We ran DFT-PBEsol on ScAuAg (I4mm, No. 107) and found that its min. optical phonon freq. at Γ (imag. as negative) is 114.8 1/cm, its phonon-limited basal-plane resistivity at 300 K is 9.396 μΩ·cm, its phonon-limited resistivity along the c axis at 300 K is 10.62 μΩ·cm, its e-ph coupling constant is 0.152 and its mean free path of electrons at 300 K is 17.35 nm.